First-principles data

With r²SCAN+rVV10, we obtain for P63/mmc Ti3AlC2(0001) on P42/nmc ZrO2(001) a minimum atom–atom distance between film and substrate of 2.07 Å and an interface dipole potential step ΔV of 1.03 eV. Calculations on GdTaO$_4$(010) covered by HfTe$_5$(010) with r²SCAN+rVV10 yield a minimum atom–atom distance between film and substrate of 3.20 Å and an interface dipole potential step ΔV of -0.40 eV. Calculations on Ni(001) in contact with VN(110) with r²SCAN+rVV10 yield a work of separation W$_{sep}$ of 3.94 J/m2, a W$_{ad}$ (capped at 2γ_metal) of 3.94 J/m2, a contact angle θ of 69 deg and a separation between the metal and substrate slabs of 1.69 Å. Calculations on single-layer WSe$_2$/Cd(10$\bar{1}$0) with r²SCAN+rVV10 yield a vacuum level shift on adding the 2D layer of 0.021 eV. Calculations on ZnTe(110) covered by CdP$_2$(100) with r²SCAN+rVV10 yield a work of separation W$_{sep}$ of 0.33 J/m2, a minimum atom–atom distance between film and substrate of 2.43 Å and an interface dipole potential step ΔV of -0.16 eV. With r²SCAN+rVV10 with HSE06 band edges, we obtain for a La$_2$Si$_2$O$_7$(011)/GaP(110) stack a valence band offset E$_v$(film) − E$_v$(substrate) of -2.43 eV and a conduction band offset E$_c$(film) − E$_c$(substrate) of 2.31 eV. Calculations on GaSb(110) covered by fcc Co(110) with r²SCAN+rVV10 (remark: this method failed a lab check: work of separation) yield a work of separation W$_{sep}$ of 2.65 J/m2. With r2SCAN, we obtain for Lu on amorphous HfO2 (remark: a learned potential made the glass) a workfunction of the detached gate metal of 3.123 eV and an ideal work of separation with unrelaxed surfaces of 4.314 J/m2. With r²SCAN+rVV10, we obtain for single-layer phosphorene/Mg(0001) a work of separation without relaxation of 0.768 J/m2, a sheet-to-surface distance of 2.644 Å, a contact work function of 3.841 eV and a vacuum level shift on adding the 2D layer of 0.653 eV. Calculations on Mo(110) covered by HfSiO$_4$(101) with r²SCAN+rVV10 (remark: an idealized interface; this method failed its lab check) yield an inverse interface capacitance with both electronic and lattice screening of -0.2 m²/F and an EOT increase with ions allowed to relax of -0.1 Å. With r²SCAN with hybrid band edges, we obtain for the interface between a-Al$_{0.9}$Y$_{0.1}$O$_{1.5}$ and GaN (remark: a learned potential made the glass) a valence band offset E$_v$(semiconductor) − E$_v$(insulator) of 1.445 eV. With HSE06, we obtain for Zn substituting for Ga at the Ag(110)/GaAs(110) interface (sheet concentration of 2.2×10¹⁴ atoms/cm²) (remark: the reference site may not be converged; an idealized interface; the same calculation in r2SCAN failed its lab check on Si and Ge) a dopant energy at the interface relative to that in bulk GaAs of -0.84 eV. With r²SCAN+rVV10, we obtain for P63/mmc BN(0001) on R-3m RbErO2(0001) a work of separation W$_{sep}$ of 0.19 J/m2, a minimum atom–atom distance between film and substrate of 3.68 Å and an interface dipole potential step ΔV of 0.31 eV. With r²SCAN+rVV10, we obtain for RuS$_2$(100) covered by VIr$_3$(100) a minimum atom–atom distance between film and substrate of 2.32 Å and an interface dipole potential step ΔV of 0.67 eV. With r²SCAN with HSE06 band edges, we obtain for Nb$_5$Si$_3$ on Si(111), with interfacial S (remark: this method failed its lab check) a barrier height Φ$_{Bn}$ of 0.28 eV and a barrier height Φ$_{Bp}$ of 0.84 eV. Calculations on an AgInTe$_2$(110)/InGaSb$_2$(100) [zincblende (110)] stack with r²SCAN+rVV10 with dielectric-dependent hybrid r²SCAN band edges (remark: not checked against measurements) yield a valence band offset E$_v$(film) − E$_v$(substrate) of -0.61 eV and a conduction band offset E$_c$(film) − E$_c$(substrate) of 0.26 eV.